Computed values

AcPdSbH [P3m1] by r²SCAN => σ_abs/V for a small spherical nanoparticle in water at λ = 400–700 nm 14 μm²/μm³, σ_abs/V for a small spherical nanoparticle in water at λ = 700–1350 nm 13 μm²/μm³
Sr2FeTiO6 [Fm-3m] by r2SCAN+U => DOS at the Fermi level 0.13 per eV per atom
Sr2P3 [P2_1/c, monoclinic] by r2SCAN+rVV10 => per-atom electron population of the occupied P(3p) states 4.1, centroid of the occupied P 3p PDOS (E_VBM = 0) -2.47 eV
Cu3Ga2Cr12Se24 [I-4m2] by r²SCAN => magnetic moment per atom 0.81 μB/atom
HfZr2NiRu2Al3 [Amm2] by r²SCAN => R(450 nm) 53 %, R(550 nm) 54 %, R(633 nm) 56 %, R(650 nm) 56 %
AcPuPO2 [Cmcm, orthorhombic] by r²SCAN => cell volume per atom 19.4 Å3/atom
Hf3Zr3FeTe2 [P-62m, hexagonal] by r²SCAN => B_0 121 GPa
V5CoPt4 [P4/mmm] by r²SCAN => enthalpy of formation -0.52 eV atom⁻¹
C10H6Br2Cl2CuI2N2 [C2/c, monoclinic] by r2SCAN+rVV10 => average Bader volume of Cl 31.9 Å³
Sr2YRh4Sb3 [P-4m2, tetragonal] by r²SCAN => per-atom electron population of the occupied Sb(5p) states 3.6, centroid of the occupied Sb 5p PDOS (E_F = 0) -3.64 eV
SrMgPt4 [F-43m] by r²SCAN => Pt–Pt nearest-neighbor distance 2.69 Å, distance between the nearest magnesium and platinum atoms 3.17 Å, distance between the nearest strontium and platinum atoms 3.17 Å
Cu6OF11 [P1] by r²SCAN => mean Bader charge on copper atoms 1.45 e, mean Bader charge on oxygen atoms -0.90 e, mean Bader charge on fluorine atoms -0.71 e
Mn3P2 [C2/m] by r²SCAN => PDOS(E_F) of manganese 3d orbitals per eV per atom of Mn 0.58, PDOS(E_F) of phosphorus 3p orbitals per eV per atom of P 0.15
KNa2UBr6 [R3, rhombohedral] by r2SCAN+U => ΔE to next VB (same spin) 0.00 eV, energy separation between the spin-up and spin-down valence-band maxima 2.44 eV
Fe3ZnC [R-3m, rhombohedral] by r²SCAN => per-atom electron population of the occupied Fe(3d) states 6.7, centroid of the occupied Fe 3d PDOS (E_F = 0) -2.91 eV, per-atom electron population of the occupied Zn(3d) states 10, centroid of the occupied Zn 3d PDOS (E_F = 0) -7.28 eV, per-atom electron population of the occupied C(2p) states 3.7, centroid of the occupied C 2p PDOS (E_F = 0) -5.28 eV
SrMg3Ir [Pm-3m, cubic] by r²SCAN => DOS at the Fermi level 0.46 per eV per atom